First-principles data

Formula & System & Functional & Remark & Smallest-magnitude principal value of the ¹³C hyperfine tensor [MHz] & ¹³C hyperfine principal value A_2 (intermediate in magnitude) [MHz] & Largest-magnitude principal value of the ¹³C hyperfine tensor [MHz] & Core spin-polarisation contribution to the ¹³C Fermi contact term [MHz] \\
\hline
diamond (carbon) & complex formed by a substitutional N impurity and a substitutional S impurity, charge +2, spin 1/2, about C3v symmetry, nucleus: C with 4 C at 1.52 to 1.55 Å, 2.3 Å from the atom with the most spin, mean of 3 alike & hybrid DFT (HSE06) & - & 7.01 & 7.29 & 11.8 & -0.78 \\
4H-carborundum & complex formed by a Si-on-C antisite defect and the F interstitial, 4H polytype, charge 0, spin 1/2, on the hexagonal site of C, about Cs symmetry, nucleus: C with 4 Si at 1.85 to 1.91 Å, 3.19 Å from the atom with the most spin, mean of 2 alike & hybrid DFT (HSE06) & this charge is never the stable one & 3.35 & 3.62 & 17.4 & -4.64 \\